Computed values

| Formula | Symmetry | System | Functional | Computed band gap E_g [eV] |
|---|---|---|---|---|
| hafnium tungsten carbide (HfW₃C₂) | P6₃/mmc | +2% biaxial strain parallel to (0001) | WC | 0.00 |
| ordered HgTe₀.₅S₀.₅ | P4/mmm | - | rSCAN | 0.00 |